## NaDyF4 (space group P3, trigonal)
r²SCAN results
volume: 11.9 Å³/atom

## calcite-type aluminum orthoborate, temperature: 300, grain: 20
Boltzmann equation in r2SCAN results
mean lattice thermal conductivity at 300 K by the Boltzmann equation in r2SCAN: 44.34 W/(m K)
lattice thermal conductivity in its worst direction at 300 K by the Boltzmann equation in r2SCAN: 42.56 W/(m K)
ratio of the best direction's lattice thermal conductivity to the worst's at 300 K by the Boltzmann equation in r2SCAN: 1.06
mean width of the phonons, as a share of their frequency, at 300 K by the Boltzmann equation in r2SCAN: 0.55 %
share of the lattice thermal conductivity that is tunnelling between modes at 300 K by the Boltzmann equation in r2SCAN: 1.03 %
mean lattice thermal conductivity in r2SCAN at 300 K in grains of 20 nm: 16.0 W/(m K)

## Y2Os3In (space group R-3m, rhombohedral)
revTPSS results
magnetic moment: 0.00 μB/atom

## FePtSb6 (space group C2/m, monoclinic), temperature: 300, grain: 50
Boltzmann equation in the hybrid HSE06 results
remark: k-mesh untested
mean lattice thermal conductivity at 300 K by the Boltzmann equation in HSE06: 13.72 W/(m K)
lattice thermal conductivity in its worst direction at 300 K by the Boltzmann equation in HSE06: 13.13 W/(m K)
ratio of the best direction's lattice thermal conductivity to the worst's at 300 K by the Boltzmann equation in HSE06: 1.11
mean lattice thermal conductivity in HSE06 at 300 K in grains of 50 nm: 3.5 W/(m K)